Formula & Symmetry & System & Theory & Remark & Result \\
\hline
Ni5Cd4Ga & P4/m & - & PET-OMat-S (machine-learned potential) & - & lowest q = 0 optical phonon frequency ν_opt (minus sign if imaginary) 52.88 cm⁻¹ \\
CaPb2Ti3O9 & P4mm & - & MACE-MPA-0+D3(BJ) (machine-learned potential) & - & lowest q = 0 optical phonon frequency ν_opt (minus sign if imaginary) 34.46 cm⁻¹ \\
NaCl-type hafnium(IV) carbide & - & ε_[001] = +1.5%, uniaxial & GGA-PBEsol & - & lowest q = 0 optical phonon frequency ν_opt (minus sign if imaginary) 410.9 cm⁻¹ \\
NiCuAl4 & P4/mmm & - & MACE-MPA-0 (machine-learned potential) & - & lowest q = 0 optical phonon frequency ν_opt (minus sign if imaginary) 90.62 cm⁻¹ \\
In2Ga2AlN5 & R-3m & - & MACE-MPA-0 (machine-learned potential) & - & lowest q = 0 optical phonon frequency ν_opt (minus sign if imaginary) 60.21 cm⁻¹ \\
SnWSe4 & P-6m2 & - & LDA & - & lowest q = 0 optical phonon frequency ν_opt (minus sign if imaginary) 25.44 cm⁻¹ \\
PbSnTe2 & P4/mmm & +0.75% uniaxial strain along [100] & PET-MAD-S 1.6 (machine-learned potential) & - & lowest q = 0 optical phonon frequency ν_opt (minus sign if imaginary) -46.75 cm⁻¹ \\
PbSi4C4Sn & P3m1 & - & PET-MAD-S 1.6 (machine-learned potential) & - & lowest q = 0 optical phonon frequency ν_opt (minus sign if imaginary) 30.23 cm⁻¹ \\
BiAlPAs & P3m1 & - & PET-OMat-S (machine-learned potential) & - & lowest q = 0 optical phonon frequency ν_opt (minus sign if imaginary) 43.61 cm⁻¹ \\
YScB2N4 & P4/mmm & - & PET-OMAD-S (machine-learned potential) & - & lowest q = 0 optical phonon frequency ν_opt (minus sign if imaginary) -640.0 cm⁻¹ \\
Mg3B5C & Amm2 & - & PET-OMAD-S (machine-learned potential) & - & lowest q = 0 optical phonon frequency ν_opt (minus sign if imaginary) 214.2 cm⁻¹ \\
monoclinic indium(II) selenide & - & +2.25% biaxial strain parallel to (010), zero out-of-plane strain & PBE+D3 & doubtful: it relaxed to a cell whose proportions differ from the given one's by over 8% & lowest q = 0 optical phonon frequency ν_opt (minus sign if imaginary) 59.10 cm⁻¹ \\
TiSiO4 & Cmmm & on the lattice of SnSiO4 & LDA & - & lowest q = 0 optical phonon frequency ν_opt (minus sign if imaginary) -110.2 cm⁻¹ \\
gallium monosulfide & - & sheet & MS2 & - & lowest q = 0 optical phonon frequency ν_opt (minus sign if imaginary) 69.38 cm⁻¹ \\
carbon & - & sheet, uniaxially strained in-plane by -2%, normal to a shortest lattice vector & GGA-PBE & - & lowest q = 0 optical phonon frequency ν_opt (minus sign if imaginary) 868.8 cm⁻¹ \\
Fe3GaBi & R-3m & - & PET-OMat-S (machine-learned potential) & - & lowest q = 0 optical phonon frequency ν_opt (minus sign if imaginary) 66.07 cm⁻¹ \\
zirconium disulphide & - & sheet, +1.5% uniaxial strain along the shortest lattice vector, other dimensions fixed & LDA & - & lowest q = 0 optical phonon frequency ν_opt (minus sign if imaginary) 158.6 cm⁻¹ \\
gallium monotelluride & - & sheet, uniaxially strained in-plane by +3%, normal to a shortest lattice vector & PET-MAD-S 1.6+D3(BJ) (machine-learned potential) & - & lowest q = 0 optical phonon frequency ν_opt (minus sign if imaginary) 44.73 cm⁻¹ \\
LiCaPbNbO6 & F-43m & - & MACE-MPA-0 (machine-learned potential) & - & lowest q = 0 optical phonon frequency ν_opt (minus sign if imaginary) -246.0 cm⁻¹ \\
InGaAlAs3 & P3m1 & +1.5% uniaxial strain along [11-20], other dimensions held & GGA-PBE & - & lowest q = 0 optical phonon frequency ν_opt (minus sign if imaginary) 45.78 cm⁻¹ \\
Ba2ZrSnO6 & Fm-3m & +1.2% shear strain between [001] and [110] & GGA-PBEsol & - & lowest q = 0 optical phonon frequency ν_opt (minus sign if imaginary) 24.02 cm⁻¹; mean electronic dielectric constant ε∞ 4.682; isotropically averaged refractive index n(λ → ∞) 2.164 \\
PbSiCTe & R3m & - & rVV10 & - & lowest q = 0 optical phonon frequency ν_opt (minus sign if imaginary) 52.84 cm⁻¹ \\
HgMgSeTe & R3m & - & GGA-PBE & - & lowest q = 0 optical phonon frequency ν_opt (minus sign if imaginary) 32.32 cm⁻¹ \\
PbGeSi14 & P-42m & - & GFN1-xTB (tight binding) & - & lowest q = 0 optical phonon frequency ν_opt (minus sign if imaginary) 54.30 cm⁻¹ \\
Zr2N2S & P-3m1 & -1.2% biaxial strain in the (11-20) plane & GGA-PBEsol & - & lowest q = 0 optical phonon frequency ν_opt (minus sign if imaginary) 163.5 cm⁻¹ \\
GeSi3 & R3m & +3% biaxial strain in the (0001) plane & PET-OMat-S (machine-learned potential) & - & lowest q = 0 optical phonon frequency ν_opt (minus sign if imaginary) 97.68 cm⁻¹ \\
CoIr2Si6 & P-3m1 & - & PET-OMat-S (machine-learned potential) & - & lowest q = 0 optical phonon frequency ν_opt (minus sign if imaginary) 67.50 cm⁻¹ \\
α-GeTe & R3m & +2.25% biaxial strain in the (0001) plane, other dimensions held & GGA-PBE & - & lowest q = 0 optical phonon frequency ν_opt (minus sign if imaginary) 78.45 cm⁻¹ \\
CdZn3O4 & P3m1 & - & GGA-PBE & - & lowest q = 0 optical phonon frequency ν_opt (minus sign if imaginary) 46.37 cm⁻¹ \\
potassium hexafluoropalladate(IV) & Fm-3m & - & SevenNet-0+D3(BJ) (machine-learned potential) & - & lowest q = 0 optical phonon frequency ν_opt (minus sign if imaginary) 24.15 cm⁻¹ \\
CuInF4 & R-3m & - & SevenNet-l3i5 (machine-learned potential) & - & lowest q = 0 optical phonon frequency ν_opt (minus sign if imaginary) -83.61 cm⁻¹ \\
ScRh3C & Pm-3m & - & GGA-PBEsol & - & lowest q = 0 optical phonon frequency ν_opt (minus sign if imaginary) 131.1 cm⁻¹ \\